Calculated properties

Crystal; System; Functional; Remark; Ground-state Bader charge of O [e]
a-SiO₂ functionalized with OH at 4.1 groups/nm²; "O atom (in a molecule with no bond to the surface; bonded to C; accepting 2 H bonds from O) of intact adsorbed HCHO, θ = 0.69 nm⁻²"; r²SCAN on r²SCAN+rVV10 geometries; "one small patch, and a learned potential made the glass; the surface is metastable, as it has a lower form; at best metastable, as a reacted form is lower"; -1.16